Calculated properties

- ZrO2 (zirconia) [Pca2_1], at 7.5 GPa: DFT-r2SCAN relative enthalpy ΔH vs. the P42/nmc polymorph -4.750 meV per atom